First-principles data

FeSi2 (Cmce), electrons / r²SCAN + SOC (remark: The undoped crystal's own electrons and holes change the coefficient by 10 μV/K or more up to 10¹⁸ per cm³ at 600 K and up to 10¹⁹ at 900 K, and the second set's often at heavier doping and lower temperature too. Those values, of which some even have their sign reversed, hang on the gap, and on giving electrons and holes the same relaxation time. HSE06 gives these bands a gap of 1.60 eV) / thermopower at 300 K for a doping level of 1e+18 cm⁻³: -749 μV/K / thermopower at 300 K for a doping level of 1e+19 cm⁻³: -551 μV/K / thermopower at 300 K for a doping level of 1e+20 cm⁻³: -353 μV/K / thermopower at 300 K for a doping level of 1e+21 cm⁻³: -161 μV/K
monoclinic barium triflate (C2/c), positive charge carriers (holes) / HSE06 + SOC (remark: The holes are so heavy that they may hop rather than move in bands, which the calculation assumes) / thermopower at 300 K for a doping level of 1e+18 cm⁻³: 761 μV/K / thermopower at 300 K for a doping level of 1e+19 cm⁻³: 563 μV/K / thermopower at 300 K for a doping level of 1e+20 cm⁻³: 364 μV/K / thermopower at 300 K for a doping level of 1e+21 cm⁻³: 165 μV/K
triclinic Li₃BP₂O₈ (P1̄), CB electrons / HSE06 + SOC / thermopower at 300 K for a doping level of 1e+18 cm⁻³: -431 μV/K / thermopower at 300 K for a doping level of 1e+19 cm⁻³: -238 μV/K / thermopower at 300 K for a doping level of 1e+20 cm⁻³: -83 μV/K
calcium metagermanate perovskite (Pnma), positive charge carriers (holes) / r²SCAN + SOC / thermopower at 300 K for a doping level of 1e+18 cm⁻³: 674 μV/K / thermopower at 300 K for a doping level of 1e+19 cm⁻³: 476 μV/K / thermopower at 300 K for a doping level of 1e+20 cm⁻³: 283 μV/K / thermopower at 300 K for a doping level of 1e+21 cm⁻³: 124 μV/K
trigonal Sr₄V₂O₉ (P3̄c1), CB electrons / HSE06 + SOC (remark: The electrons are so heavy that they may hop rather than move in bands, which the calculation assumes) / thermopower at 300 K for a doping level of 1e+18 cm⁻³: -776 μV/K / thermopower at 300 K for a doping level of 1e+19 cm⁻³: -578 μV/K / thermopower at 300 K for a doping level of 1e+20 cm⁻³: -379 μV/K / thermopower at 300 K for a doping level of 1e+21 cm⁻³: -179 μV/K
trigonal SrPdTeO₆ (P312), positive charge carriers (holes) / HSE06 + SOC / thermopower at 300 K for a doping level of 1e+18 cm⁻³: 633 μV/K / thermopower at 300 K for a doping level of 1e+19 cm⁻³: 436 μV/K / thermopower at 300 K for a doping level of 1e+20 cm⁻³: 246 μV/K / thermopower at 300 K for a doping level of 1e+21 cm⁻³: 106 μV/K
orthorhombic Ba(OH)₂·H₂O (Pmc2₁), positive charge carriers (holes) / r²SCAN + SOC / thermopower at 300 K for a doping level of 1e+18 cm⁻³: 740 μV/K / thermopower at 300 K for a doping level of 1e+19 cm⁻³: 542 μV/K / thermopower at 300 K for a doping level of 1e+20 cm⁻³: 347 μV/K / thermopower at 300 K for a doping level of 1e+21 cm⁻³: 178 μV/K
BiVO4 (Pbcn), electrons / HSE06 + SOC / thermopower at 300 K for a doping level of 1e+18 cm⁻³: -707 μV/K / thermopower at 300 K for a doping level of 1e+19 cm⁻³: -509 μV/K / thermopower at 300 K for a doping level of 1e+20 cm⁻³: -314 μV/K / thermopower at 300 K for a doping level of 1e+21 cm⁻³: -143 μV/K
CaTa2O6 (Pm-3), electrons / HSE06 + SOC / thermopower at 300 K for a doping level of 1e+18 cm⁻³: -498 μV/K / thermopower at 300 K for a doping level of 1e+19 cm⁻³: -303 μV/K / thermopower at 300 K for a doping level of 1e+20 cm⁻³: -138 μV/K / thermopower at 300 K for a doping level of 1e+21 cm⁻³: -48 μV/K
rhombohedral La₃Mg₂Sb₃O₁₄ (R3̄m), CB electrons / r²SCAN + SOC / thermopower at 300 K for a doping level of 1e+18 cm⁻³: -384 μV/K / thermopower at 300 K for a doping level of 1e+19 cm⁻³: -196 μV/K / thermopower at 300 K for a doping level of 1e+20 cm⁻³: -60 μV/K
bixbyite scandia, CB electrons / r²SCAN + SOC / thermopower at 300 K for a doping level of 1e+18 cm⁻³: -510 μV/K / thermopower at 300 K for a doping level of 1e+19 cm⁻³: -314 μV/K / thermopower at 300 K for a doping level of 1e+20 cm⁻³: -136 μV/K / thermopower at 300 K for a doping level of 1e+21 cm⁻³: -37 μV/K
SrPo (Fm-3m), holes / r²SCAN + SOC / thermopower at 300 K for a doping level of 1e+18 cm⁻³: 418 μV/K / thermopower at 300 K for a doping level of 1e+19 cm⁻³: 227 μV/K / thermopower at 300 K for a doping level of 1e+20 cm⁻³: 78 μV/K / thermopower at 300 K for a doping level of 1e+21 cm⁻³: 22 μV/K
Tl4V2O7 (P-3m1), electrons / HSE06 + SOC / thermopower at 300 K for a doping level of 1e+18 cm⁻³: -547 μV/K / thermopower at 300 K for a doping level of 1e+19 cm⁻³: -348 μV/K / thermopower at 300 K for a doping level of 1e+20 cm⁻³: -154 μV/K / thermopower at 300 K for a doping level of 1e+21 cm⁻³: -44 μV/K
orthorhombic rubidium perchlorate, positive charge carriers (holes) / r²SCAN + SOC (remark: The holes are so heavy that they may hop rather than move in bands, which the calculation assumes) / thermopower at 300 K for a doping level of 1e+18 cm⁻³: 833 μV/K / thermopower at 300 K for a doping level of 1e+19 cm⁻³: 634 μV/K / thermopower at 300 K for a doping level of 1e+20 cm⁻³: 436 μV/K / thermopower at 300 K for a doping level of 1e+21 cm⁻³: 241 μV/K
trigonal tellurium, CB electrons / r²SCAN + SOC (remark: The undoped crystal's own electrons and holes change the coefficient by 10 μV/K or more up to 10¹⁹ per cm³ at 600 K and up to 10²⁰ at 900 K, and the second set's often at heavier doping and lower temperature too. Those values, of which some even have their sign reversed, hang on the gap, and on giving electrons and holes the same relaxation time. r2SCAN usually makes a gap too narrow. HSE06 gives these bands a gap of 0.37 eV) / thermopower at 300 K for a doping level of 1e+18 cm⁻³: -238 μV/K / thermopower at 300 K for a doping level of 1e+19 cm⁻³: -107 μV/K / thermopower at 300 K for a doping level of 1e+20 cm⁻³: -91 μV/K / thermopower at 300 K for a doping level of 1e+21 cm⁻³: -82 μV/K
GaNbO4 (C2/m), holes / HSE06 + SOC / thermopower at 300 K for a doping level of 1e+18 cm⁻³: 745 μV/K / thermopower at 300 K for a doping level of 1e+19 cm⁻³: 547 μV/K / thermopower at 300 K for a doping level of 1e+20 cm⁻³: 348 μV/K / thermopower at 300 K for a doping level of 1e+21 cm⁻³: 151 μV/K
rhombohedral CaSeF₆ (R3̄), CB electrons / HSE06 + SOC / thermopower at 300 K for a doping level of 1e+18 cm⁻³: -713 μV/K / thermopower at 300 K for a doping level of 1e+19 cm⁻³: -515 μV/K / thermopower at 300 K for a doping level of 1e+20 cm⁻³: -320 μV/K / thermopower at 300 K for a doping level of 1e+21 cm⁻³: -146 μV/K
orthorhombic BaNb₂O₄ (Pbcm), positive charge carriers (holes) / r²SCAN + SOC (remark: The undoped crystal's own electrons and holes change the coefficient by 10 μV/K or more up to 10¹⁸ per cm³ at 900 K, and the second set's often at heavier doping and lower temperature too. Those values hang on the gap, and on giving electrons and holes the same relaxation time. r2SCAN usually makes a gap too narrow. HSE06 gives these bands a gap of 1.46 eV) / thermopower at 300 K for a doping level of 1e+18 cm⁻³: 422 μV/K / thermopower at 300 K for a doping level of 1e+19 cm⁻³: 230 μV/K / thermopower at 300 K for a doping level of 1e+20 cm⁻³: 82 μV/K / thermopower at 300 K for a doping level of 1e+21 cm⁻³: 25 μV/K
rhombohedral ordered Mg₀.₅Cd₀.₅Te (R3m), positive charge carriers (holes) / HSE06 + SOC / thermopower at 300 K for a doping level of 1e+18 cm⁻³: 440 μV/K / thermopower at 300 K for a doping level of 1e+19 cm⁻³: 255 μV/K / thermopower at 300 K for a doping level of 1e+20 cm⁻³: 123 μV/K / thermopower at 300 K for a doping level of 1e+21 cm⁻³: 32 μV/K
monoclinic La₂NSeF (C2/m), positive charge carriers (holes) / r²SCAN + SOC / thermopower at 300 K for a doping level of 1e+18 cm⁻³: 688 μV/K / thermopower at 300 K for a doping level of 1e+19 cm⁻³: 490 μV/K / thermopower at 300 K for a doping level of 1e+20 cm⁻³: 291 μV/K / thermopower at 300 K for a doping level of 1e+21 cm⁻³: 94 μV/K
Pb2TmSbO6 (R-3), electrons / hybrid DFT (HSE06) / thermopower at 300 K for a doping level of 1e+18 cm⁻³: -478 μV/K / thermopower at 300 K for a doping level of 1e+19 cm⁻³: -283 μV/K / thermopower at 300 K for a doping level of 1e+20 cm⁻³: -112 μV/K / thermopower at 300 K for a doping level of 1e+21 cm⁻³: -29 μV/K
Ca5As3F (I4/mcm), holes / r²SCAN + SOC / thermopower at 300 K for a doping level of 1e+18 cm⁻³: 405 μV/K / thermopower at 300 K for a doping level of 1e+19 cm⁻³: 218 μV/K / thermopower at 300 K for a doping level of 1e+20 cm⁻³: 97 μV/K / thermopower at 300 K for a doping level of 1e+21 cm⁻³: 36 μV/K
monoclinic ScGaAl₂O₆ (C2/c), positive charge carriers (holes) / HSE06 + SOC / thermopower at 300 K for a doping level of 1e+18 cm⁻³: 668 μV/K / thermopower at 300 K for a doping level of 1e+19 cm⁻³: 470 μV/K / thermopower at 300 K for a doping level of 1e+20 cm⁻³: 277 μV/K / thermopower at 300 K for a doping level of 1e+21 cm⁻³: 120 μV/K
monoclinic Mg₃TeSe₂ (Cc), CB electrons / r²SCAN + SOC / thermopower at 300 K for a doping level of 1e+18 cm⁻³: -295 μV/K / thermopower at 300 K for a doping level of 1e+19 cm⁻³: -122 μV/K / thermopower at 300 K for a doping level of 1e+20 cm⁻³: -53 μV/K